Calculated properties

When the reaction Zr-O-H* + LaCp3 → Zr-O-La(C5H5)2* + CpH (next cycle's ligand exchange; following O-H* + ZrCl4 → O-ZrCl3* + HCl and then O-ZrCl3* + H2O → O-ZrCl2(OH)* + HCl and then O-ZrCl2(OH)* + H2O → O-ZrCl(OH)2* + HCl and then O-ZrCl(OH)2* + H2O → O-Zr(OH)3* + HCl; the grafted Zr is bonded to one O and one OH of the surface) on α-cristobalite SiO2(101) with a single-silanol density of 4.9 nm⁻² (1.63 nm² cell) is calculated with r²SCAN+rVV10, the equilibrium length of the product's newly created La-O bond is 2.27 angstrom.